According to r²SCAN + T-matrix and Boltzmann transport, interstitial Fe in 4H-SiC [P63mc] (4H polytype, charge -2, no free-carrier scattering, averaged over directions) (remark: this method missed its lab check on dopants that give free carriers; the defect's scattering is probably a little low) has a defect concentration for a 10% reduction in lattice thermal conductivity at 300 K of 4.5e+18 per cm³ and a defect concentration for a 50% reduction in lattice thermal conductivity at 300 K of 7.5e+19 per cm³.